Computed values

## elemental chlorine (Cl) in Cmce, pressurized to 4 GPa
HSE06+D3 results
maximum distance from Cl to its first-shell neighbors: 1.969 Å
change in cell volume: -28.03 %

## VTi3Zr2O2 in Imm2, uniaxial strain ε = -3.6% along [010]
DFT-r2SCAN results
lowest zone-centre optic mode frequency (negative when imaginary): 150.2 cm-1

## fluorite-type PtAl2 in Fm-3m
HSE12s results
density of states within about 0.2 eV of the Fermi energy: 0.337 states/eV per atom
mean Fermi speed: 11.70 10⁵ m/s

## V2ZrN in P4/nmm
DFT-HSE06 results
density of states within about 0.2 eV of the Fermi energy: 0.686 states/eV per atom